First-principles data

unsupported 6-cation-layer (010) slab cleaved from ferroelectric o-Hf₀.₅Zr₀.₅O₂ (Pca21), c-axis polarization, plane-by-plane Hf/Zr alternation, top and bottom each with 1 × (2 F in place of one O) per 27 Å² cell by r2SCAN+rVV10 (remark: not checked against measurements) → surface stress along the 5.06 Å cell edge (tensile positive) -1.26 N/m, transverse surface stress (90° to the 5.06 Å cell axis, tensile > 0) 1.01 N/m, absolute off-diagonal component of the surface stress tensor, with one axis along the 5.06 Å cell edge 0.71 N/m